Q: What does r2SCAN meta-GGA give for In₂AuSb₃ (space group Imm2, No. 44)?
A: The electronic density of states near the Fermi level (within about 0.2 eV) is 0.430 states/eV per atom, the polycrystalline shear modulus in the Voigt-Reuss-Hill approximation is 7.69 GPa, the VRH Young's modulus is 21.88 GPa, the Hill-averaged Poisson ratio is 0.423, the polycrystalline longitudinal elastic wave velocity vl is 2.945 km/s and the polycrystalline transverse sound velocity is 1.077 km/s.

Q: What does optB88-vdW give for HfMoN₂ (space group P6̄m2, No. 187)?
A: The electronic density of states near the Fermi level (within about 0.2 eV) is 0.647 states/eV per atom.

Task: estimate the DFT (PBE) result for Fe2Co3Pd3 (space group P4mm).
Answer: electronic density of states near the Fermi level (within about 0.2 eV) 0.769 states/eV per atom, spin polarization around the Fermi energy -56.24 % and largest on-site spin moment 2.983 Bohr magnetons

Q: What does r2SCAN meta-GGA give for AlB2-type YB2 (space group P6/mmm)?
A: The electronic density of states near the Fermi level (within about 0.2 eV) is 0.285 states/eV per atom, the Fermi-surface average of vF is 6.529 10⁵ m/s, the polycrystalline shear modulus in the Voigt-Reuss-Hill approximation is 157.7 GPa, the VRH Young's modulus is 360.0 GPa, the c11 is 370.2 GPa and the c12 is 48.84 GPa.